Computed values

r²SCAN run on cuprite (dicopper oxide), N–H defect pair (N_{O}–H_{i}), charge 0, Cs symmetry, atom: the defect's H, with 1 N and 2 Cu as neighbours (remark: the structure may be metastable in r2SCAN) finished: ωE (stiffest axis, all other atoms clamped) = 2887 cm⁻¹, Einstein wavenumber along the intermediate principal axis (all other atoms fixed) = 872 cm⁻¹, Einstein wavenumber along the softest principal axis (all other atoms fixed) = 732 cm⁻¹
r²SCAN run on bixbyite indium sesquioxide (space group Ia-3), Mg–N defect pair (Mg_{In}–N_{O}), charge +2, C1 symmetry, atom: the defect's Mg, with 5 O and 1 N as neighbours finished: ωE (stiffest axis, all other atoms clamped) = 410 cm⁻¹, Einstein wavenumber along the intermediate principal axis (all other atoms fixed) = 338 cm⁻¹, Einstein wavenumber along the softest principal axis (all other atoms fixed) = 330 cm⁻¹
r²SCAN run on ZnTe (space group F-43m), Cl on Te's site, charge +1, C3v symmetry, atom: the defect's Cl, with 3 Zn as neighbours finished: ωE (stiffest axis, all other atoms clamped) = 125 cm⁻¹, Einstein wavenumber along the intermediate principal axis (all other atoms fixed) = 124 cm⁻¹, Einstein wavenumber along the softest principal axis (all other atoms fixed) = 107 cm⁻¹, highest local vibrational mode (LVM) frequency with only this atom allowed to move (64-site supercell, single-k-point sampling) = 132 cm⁻¹
r²SCAN run on wurtzite AlN (space group P63mc), B on Al's site next to C on N's site, charge 0, C1 but nearly Cs symmetry, atom: the defect's B, with 1 C and 3 N as neighbours finished: ωE (stiffest axis, all other atoms clamped) = 752 cm⁻¹, Einstein wavenumber along the intermediate principal axis (all other atoms fixed) = 554 cm⁻¹, Einstein wavenumber along the softest principal axis (all other atoms fixed) = 511 cm⁻¹
HSE06 at r2SCAN's lattice run on 4H-silicon carbide, Si-on-C antisite next to Si-site vanadium, 4H polytype, charge -1, C3v symmetry, atom: the defect's Si, with 3 Si and 1 V as neighbours finished: ωE (stiffest axis, all other atoms clamped) = 479 cm⁻¹
r²SCAN run on cubic yttrium(III) oxide, N–Si defect pair (N_{O}–Si_{Y}), charge +1, C1 symmetry, atom: the defect's Si, with 3 O and 1 N as neighbours finished: ωE (stiffest axis, all other atoms clamped) = 583 cm⁻¹, Einstein wavenumber along the intermediate principal axis (all other atoms fixed) = 558 cm⁻¹, Einstein wavenumber along the softest principal axis (all other atoms fixed) = 532 cm⁻¹
r²SCAN run on HfZrO4 (space group Pc), Mg on Hf's site next to N on O's site, polar orthorhombic phase, Hf and Zr in alternate (001) planes, charge -1, at a 3-fold site of O, C1 symmetry, atom: the defect's N, with 1 O, 1 Hf, 2 Zr and 1 Mg as neighbours finished: ωE (stiffest axis, all other atoms clamped) = 680 cm⁻¹, Einstein wavenumber along the intermediate principal axis (all other atoms fixed) = 586 cm⁻¹, Einstein wavenumber along the softest principal axis (all other atoms fixed) = 358 cm⁻¹
r²SCAN run on ZnO (zinc(II) oxide), N–Li defect pair (N_{O}–Li_{i}), charge 0, Cs symmetry, atom: the defect's N, with 4 Zn and 1 Li as neighbours finished: ωE (stiffest axis, all other atoms clamped) = 599 cm⁻¹, Einstein wavenumber along the intermediate principal axis (all other atoms fixed) = 588 cm⁻¹, Einstein wavenumber along the softest principal axis (all other atoms fixed) = 568 cm⁻¹
r²SCAN run on GaN (gallium(III) nitride), Zn–F defect pair (Zn_{Ga}–F_{i}), charge 0, C1 symmetry, atom: the defect's F, with 1 N and 1 Zn as neighbours (remark: the structure may be metastable in r2SCAN) finished: ωE (stiffest axis, all other atoms clamped) = 604 cm⁻¹, Einstein wavenumber along the intermediate principal axis (all other atoms fixed) = 270 cm⁻¹, Einstein wavenumber along the softest principal axis (all other atoms fixed) = 164 cm⁻¹
RPBE at r2SCAN's lattice run on beta-gallia (space group C2/m), Si–vacancy defect pair (Si_{Ga}–V_{Ga}), charge -2, at a 4-fold site of Ga, Ci but nearly C2h symmetry, atom: the defect's Si, with 6 O as neighbours finished: ωE (stiffest axis, all other atoms clamped) = 595 cm⁻¹
r²SCAN run on BN (boron nitride) (space group F-43m), O–H defect pair (O_{N}–H_{i}), charge 0, C3v symmetry, atom: the defect's H, with 1 B as neighbours finished: ωE (stiffest axis, all other atoms clamped) = 2992 cm⁻¹, Einstein wavenumber along the intermediate principal axis (all other atoms fixed) = 1859 cm⁻¹, Einstein wavenumber along the softest principal axis (all other atoms fixed) = 1849 cm⁻¹
r²SCAN run on monoclinic zirconium oxide, Cl–Si defect pair (Cl_{O}–Si_{Zr}), charge +1, at a 3-fold site of O, C1 symmetry, atom: the defect's Si, with 5 O and 1 Cl as neighbours finished: ωE (stiffest axis, all other atoms clamped) = 528 cm⁻¹, Einstein wavenumber along the intermediate principal axis (all other atoms fixed) = 464 cm⁻¹, Einstein wavenumber along the softest principal axis (all other atoms fixed) = 446 cm⁻¹
r²SCAN run on 2H-WS2 (space group P63/mmc), vacancy of W next to interstitial H, 2H polytype, at the measured lattice, charge -2, Cs symmetry, atom: the defect's H, with 1 S as neighbours finished: ωE (stiffest axis, all other atoms clamped) = 2527 cm⁻¹, Einstein wavenumber along the intermediate principal axis (all other atoms fixed) = 697 cm⁻¹, Einstein wavenumber along the softest principal axis (all other atoms fixed) = 678 cm⁻¹
r²SCAN run on zinc-blende ZnSe (space group F-43m), Li on Zn's site next to N on Se's site, charge -1, C3v symmetry, atom: the defect's Li, with 1 N and 3 Se as neighbours (remark: the cell may be too small) finished: ωE (stiffest axis, all other atoms clamped) = 320 cm⁻¹, Einstein wavenumber along the intermediate principal axis (all other atoms fixed) = 317 cm⁻¹, Einstein wavenumber along the softest principal axis (all other atoms fixed) = 196 cm⁻¹
PBEsol at r2SCAN's lattice run on α-aluminium oxide, O-site P, charge +1, C1 symmetry, atom: the defect's P, with 1 O and 3 Al as neighbours finished: ωE (stiffest axis, all other atoms clamped) = 588 cm⁻¹
r²SCAN run on hexagonal lanthanum(III) oxide (space group P-3m1), H–H defect pair (H_{i}–H_{i}), charge 0, C2h symmetry, atom: one of the defect's two H, with 1 H and 3 La as neighbours finished: ωE (stiffest axis, all other atoms clamped) = 3016 cm⁻¹, Einstein wavenumber along the intermediate principal axis (all other atoms fixed) = 671 cm⁻¹, Einstein wavenumber along the softest principal axis (all other atoms fixed) = 639 cm⁻¹